[GGA-PBEsol] nitrogen at the coincidence-lattice interface between the (001) faces of Mo and TiN, 0.79 nm² of interface per solute atom, surface cell ratio 8:9, relative rotation 45°, residual TiN strain -0.7% / -0.7% (remark: not checked against measurements; an idealized interface, with no sites tried inside the TiN): segregation energy from interstitial solution in bulk molybdenum to the energetically most favourable site (negative if bound) = -1.87 eV
[r²SCAN] C segregated at the Σ5 (210)[001] symmetric tilt grain boundary in bcc Mo, 1 solute atom per 0.89 nm² (remark: this method missed its lab check): segregation energy from interstitial solution in bulk molybdenum to the energetically most favourable site (negative if bound) = -2.31 eV
[r²SCAN] H at the coincidence boundary between Mo (110) and hexagonal wurtzite AlN (000-1) terminated by N, 0.84 nm² of interface per solute atom, surface cell ratio 6:5, relative rotation 19.5°, residual AlN strain 1.4% / -0.6% (remark: not checked against measurements; an idealized interface, with no sites tried inside the AlN): segregation energy from interstitial solution in bulk molybdenum to the energetically most favourable site (negative if bound) = -0.57 eV